an O vacancy near the interface of Al2O3 on Ga-terminated GaAs(001), 0.1 Å into the amorphous Al2O3 from interface 2, the lower cation-terminated (001) face of GaAs against Al2O3, at a site bonded to 1 Al + 2 Ga by HSE06 hybrid DFT (remark: one site in one model; a lower structure may be missing; this method missed its lab check) → +2/0 CTL relative to the GaAs VBM 0.24 eV, E_c − E(+2/0), GaAs 1.01 eV, (+2/0) charge transition level above the a-Al₂O₃ VBM 3.01 eV, E_c − E(+2/0), amorphous Al₂O₃ 2.43 eV
an As vacancy near the interface of HfO2 on GaAs(110), 5.0 Å into the GaAs from interface 1, the upper (110) face of GaAs against HfO2, at a site bonded to 4 Ga by HSE06 hybrid DFT (remark: one site in one model; this method missed its lab check) → +1/-1 CTL relative to the GaAs VBM 0.75 eV, E_c − E(+1/-1), GaAs 0.50 eV, (+1/-1) charge transition level above the a-HfO₂ VBM 4.18 eV, E_c − E(+1/-1), amorphous HfO₂ 1.38 eV
As vacancy near the interface of Al₀.₂₅Ga₀.₇₅As strained in-plane to the GaAs(001) lattice, 3.5 Å into the GaAs from interface 1, at a site bonded to 4 Ga by HISS (remark: one site in one model; a metastable level in HSE06; the defect moves or rebonds away from this site; not converged with the cell's size; the same calculation in HSE06 missed its lab check) → -1/-2 CTL relative to the GaAs VBM 1.26 eV, -2/-3 CTL relative to the GaAs VBM 0.81 eV